Simulation summary

[HSE06] Sb-for-Si substitution near the SiO2/Si3N4 interface, 1.3 Å deep in the a-SiO2 layer measured from interface 2, bonded to 1 N and 3 O (remark: one site in one model; this method missed its lab check): (0/-1) charge transition level above the a-SiO2 VBM = 3.39 eV, trap depth below the conduction band of amorphous SiO2, 0/-1 transition = 4.08 eV
[HSE06] O vacancy in the interface region of nitrided SiO2 on Si(001), z = 2.7 Å into a-SiO2 (z = 0 at interface 1), bonding neighbors: 2 Si (remark: one site in one model; one charge is only metastable; this method missed its lab check): (+2/0) charge transition level above the a-SiO2 VBM = 2.40 eV, trap depth below the conduction band of amorphous SiO2, +2/0 transition = 5.07 eV, trap energy ET − EV for the +1/0 transition, referenced to the Si valence band = -1.59 eV, EC − Et (+1/0, Si) = 2.72 eV, (+1/0) charge transition level above the a-SiO2 VBM = 2.21 eV, trap depth below the conduction band of amorphous SiO2, +1/0 transition = 5.26 eV
[HSE06] C on Si's site near the interface of nitrided SiO2 on the polar faces of 4H-SiC, d = 1.9 Å into a-SiO2 from interface #2, 4H-SiC(000-1) (C face)/SiO2 (nitrided), site CN = 4 (to O) (remark: one site in one model; includes a wider rearrangement of the stack; its rebonding leaves an atom further out short of a bond; involves a charge that breaks a bond of the interface's own; not converged with the cell's size; this method missed its lab check): (-1/-2) charge transition level above the a-SiO2 VBM = 4.50 eV, trap depth below the conduction band of amorphous SiO2, -1/-2 transition = 2.97 eV
[HSE06] V_N near the SiO2/Al0.25Ga0.75N interface on the polar faces of Al0.25Ga0.75N, depth 5.9 Å in Al0.25Ga0.75N, interface 2 = N-polar (000-1) Al0.25Ga0.75N meeting SiO2, 2 Al + 2 Ga nearest neighbours (remark: one site in one model; a metastable level; not converged with the cell's size; an unsure charge correction; this method missed its lab check): (+2/+1) charge transition level above the a-SiO2 VBM = 2.03 eV, trap depth below the conduction band of amorphous SiO2, +2/+1 transition = 5.44 eV